Simulation summary

* N_O-F complex near the a-HfO₂/a-In₂O₃ interface, in the amorphous In₂O₃, 0.6 Å away from interface 1: HSE06 (remark: one site in one model; includes a wider rearrangement of the stack; not checked against measurements) dissociation energy for release of a free F atom, defect charge q = +2 in both initial and final states 3.42 eV
* V_As + F near the Al₂O₃/In₀.₅Ga₀.₅As(001) interface with cation termination, d = 2.0 Å into In₀.₅Ga₀.₅As, measured from interface 1 (Al₂O₃ on the upper, cation-terminated (001) face of In₀.₅Ga₀.₅As): HSE06 (remark: one site in one model; not checked against measurements) dissociation energy for release of a free F atom, defect charge q = +2 in both initial and final states 5.47 eV
* an O vacancy with added F near the interface of SiO2 on the polar faces of GaN, 1.4 Å into the amorphous SiO2 from interface 2, the N face, (000-1), of GaN against SiO2: HSE06 (remark: one site in one model; not checked against measurements) dissociation energy for release of a free F atom, defect charge q = +1 in both initial and final states 6.34 eV, dissociation energy for release of a free F atom, defect charge q = 0 in both initial and final states 3.71 eV, energy gain on capture of a neutral F atom from vacuum (Fermi level at the GaN conduction-band minimum, positive if exothermic) 4.40 eV
* C_O-F complex near the a-Al₂O₃/a-InGaZnO₄ interface, in the amorphous InGaZnO₄, 1.2 Å away from interface 1: HISS (remark: one site in one model; its depth differs with its charge; includes a wider rearrangement of the stack; not checked against measurements) dissociation energy for release of a free F atom, defect charge q = -1 in both initial and final states 5.19 eV
* F-decorated V_O near the interface between amorphous Al₂O₃ and the (-201) face of β-Ga₂O₃, in the amorphous Al₂O₃, 1.4 Å away from interface 1: HISS (remark: one site in one model; a lower structure may be missing; not checked against measurements) binding energy (positive if bound) relative to a free F atom (Fermi level at the VBM of β-Ga2O3) 2.76 eV, binding energy (positive if bound) relative to a free F atom (Fermi level at mid-gap of β-Ga2O3) 5.44 eV
* N vacancy with added F near the Al₂O₃/GaN(0001) interface, 1.5 Å inside GaN from interface 1, Al₂O₃/GaN on the (0001) Ga face: HSE06 (remark: one site in one model; the defect moves or rebonds away from this site; includes a wider rearrangement of the stack; a lower state of another sort isn't counted; not checked against measurements) F BE w.r.t. isolated atom (Fermi level at GaN VB maximum, positive = bound) 2.46 eV
* O vacancy with added F near the Si₄O₅N₂/Si(001) interface, in the amorphous Si₄O₅N₂, 1.5 Å away from interface 1: HISS (remark: one site in one model; the passivant doesn't stay bonded at the defect; its rebonding leaves an atom further out short of a bond; not checked against measurements) dissociation energy for release of a free F atom, defect charge q = 0 in both initial and final states 3.80 eV
* an O vacancy with added F near the interface of amorphous Al2O3 on amorphous SiO2, 2.1 Å into the amorphous Al2O3 from interface 1: r2SCAN (remark: one site in one model; an unsure charge correction; a lower structure may be missing; not checked against measurements) binding energy of F relative to a free F atom (positive if bound), Fermi level at the VBM of amorphous Al₂O₃ 4.00 eV, F binding energy with E_F at midgap of a-Al₂O₃ (free-atom reference, positive = bound) 6.18 eV
* near-interface V_O–F defect in the o-Hf₀.₅Zr₀.₅O₂(100)/a-Al₂O₃ stack, in the amorphous Al₂O₃, 0.0 Å away from interface 1: r2SCAN (remark: one site in one model; not checked against measurements) dissociation energy for release of a free F atom, defect charge q = +1 in both initial and final states 6.88 eV, dissociation energy for release of a free F atom, defect charge q = 0 in both initial and final states 6.16 eV, dissociation energy for release of a free F atom, defect charge q = -1 in both initial and final states 6.16 eV, binding energy (positive if bound) relative to a free F atom (Fermi level at the CBM of orthorhombic Hf0.5Zr0.5O2) 6.16 eV
* N vacancy with added F near the Si₃N₄/Si(001) interface, in the amorphous Si₃N₄, 0.3 Å away from interface 1: HISS (remark: one site in one model; the carrier is trapped on other atoms nearby; the defect moves or rebonds away from this site; includes a wider rearrangement of the stack; not checked against measurements) binding energy relative to an isolated F atom with the Fermi level at Si midgap (positive = bound) 6.96 eV
* interfacial N dangling bond backed by two Ga and one Al, with F added, in Si₃N₄ on the polar faces of Al₀.₂₅Ga₀.₇₅N, 1.0 Å inside Al₀.₂₅Ga₀.₇₅N from interface 2, Si₃N₄/Al₀.₂₅Ga₀.₇₅N on the (000-1) N face: HSE06 (remark: one site in one model; a nearby site is lower; a lower state of another sort isn't counted; the site was built around H, so may be tight; a lower structure may be missing; the passivant doesn't stay bonded at the defect; the defect moves or rebonds away from this site; its depth differs with its charge; not checked against measurements) dissociation energy for release of a free F atom, defect charge q = 0 in both initial and final states 3.47 eV
* O vacancy with added F near the amorphous HfO₂/amorphous Al₂O₃ interface, in the amorphous HfO₂, 5.5 Å away from interface 1: r2SCAN (remark: one site in one model; includes a wider rearrangement of the stack; not checked against measurements) dissociation energy for release of a free F atom, defect charge q = +1 in both initial and final states 7.31 eV, F binding energy with E_F at the conduction band edge of a-HfO₂ (free-atom reference, positive = bound) 6.21 eV
* Ge dangling bond (backed by three Ge) with added F near the interface of GeO2 on Ge(001) (model 2), 2.3 Å on the germanium side of interface no. 1: r2SCAN (remark: one site in one model; the site was built around H, so may be tight; a lower structure may be missing; not checked against measurements) dissociation energy for release of a free F atom, defect charge q = 0 in both initial and final states 4.81 eV, dissociation energy to release a free F atom with the Fermi level at the VBM of Ge (positive if bound) 4.60 eV, binding energy relative to an isolated F atom with the Fermi level at Ge midgap (positive = bound) 4.47 eV, F binding energy with respect to the isolated atom, Fermi energy at the conduction-band edge of Ge (positive if binding is favourable) 4.34 eV
* an O vacancy with added F near the interface of SiO2 on Si(001) (model 3), 1.8 Å into the amorphous SiO2 from interface 1: HISS (remark: one site in one model; its depth differs with its charge; not checked against measurements) dissociation energy for release of a free F atom, defect charge q = 0 in both initial and final states 4.43 eV, F binding energy with respect to the isolated atom, Fermi energy at the conduction-band edge of Si (positive if binding is favourable) 4.43 eV
* O vacancy with added F near the amorphous La₂O₃/amorphous SiO₂ interface, in the amorphous La₂O₃, 1.8 Å away from interface 1: HSE06 (remark: one site in one model; the defect moves or rebonds away from this site; a lower structure may be missing; includes a wider rearrangement of the stack; an unsure charge correction; not checked against measurements) binding energy of F relative to a free F atom (positive if bound), Fermi level at the VBM of amorphous La₂O₃ 5.64 eV
* an N dangling bond (backed by two Si and one Ga) with added F near the interface of Si3N4 on the polar faces of GaN, 1.3 Å into the amorphous Si3N4 from interface 1, the Ga face, (0001), of GaN against Si3N4: HSE06 (remark: one site in one model; the site was built around H, so may be tight; a lower structure may be missing; the passivant doesn't stay bonded at the defect; the defect moves or rebonds away from this site; not checked against measurements) dissociation energy for release of a free F atom, defect charge q = -1 in both initial and final states 2.20 eV, E_b vs. free F atom (E_F = E_v + E_g/2 in GaN, > 0 if bound) 2.44 eV, energy gain on capture of a neutral F atom from vacuum (Fermi level at the GaN conduction-band minimum, positive if exothermic) 4.05 eV
* regular C-C bond plus F near the SiO₂-on-4H-SiC interface, polar faces, model 4, 1.1 Å from the SiO₂/4H-SiC(0001) Si-face interface (interface 1), on the 4H-SiC side: HISS (remark: one site in one model; the passivant doesn't stay bonded at the defect; its depth differs with its charge; not checked against measurements) dissociation energy for release of a free F atom, defect charge q = -1 in both initial and final states 5.05 eV, binding energy with respect to free atomic fluorine for a mid-gap Fermi level in 4H-SiC (positive means favourable) 2.21 eV, E_bind(F) (isolated-atom reference, exothermic positive, E_F = E_CBM of 4H-SiC) 4.05 eV
* C_O accompanied by added F near the interface of an a-SiO₂ layer on a-InGaZnO₄ (model #2), in the amorphous InGaZnO₄, 3.7 Å away from interface 1: HISS (remark: one site in one model; includes a wider rearrangement of the stack; an unsure charge correction; not checked against measurements) dissociation energy for release of a free F atom, defect charge q = +4 in both initial and final states 4.56 eV, binding energy of F relative to a free F atom (positive if bound), Fermi level at the VBM of amorphous InGaZnO₄ 2.16 eV, F binding energy with E_F at midgap of a-InGaZnO₄ (free-atom reference, positive = bound) 3.94 eV, F binding energy with E_F at the conduction band edge of a-InGaZnO₄ (free-atom reference, positive = bound) 6.32 eV